Computed values

We ran HSE06-D3(BJ)//r²SCAN+rVV10 on the reaction O-H* + Ti(OtBu)4 → O-Ti(OtBu)3* + tBuOH (first ligand exchange) on (101) face of α-cristobalite (SiO2) bearing 4.9 single silanols (≡Si–OH) per square nanometre (1.63 nm² supercell) (remark: r2SCAN+rVV10 missed its lab check on barriers) and found that its activation energy from the adsorbed state is 0.55 eV, its energy of the activated complex with the isolated reactants taken as zero is -0.79 eV, its activation barrier for the reverse reaction, starting from the adsorbed products is 0.18 eV and its overall energy barrier including desorption (largest rise from any state to a subsequent one) is 0.55 eV.